Simulation summary

We ran harmonic transition-state theory on RPBE//rev-vdW-DF2 on the reaction Ru(C6H6)(chd)* → Ru(cyclo[CH2CHCHCHCHCH])(C6H6)* + H* on Ru(10-11) (chd: 1,3-cyclohexadiene) (remark: an adsorbate's ring lies on the surface, and has nearly left its metal) and found that its log10(k_rev/s⁻¹) at 300 °C, per site at unit coverages is -14.5.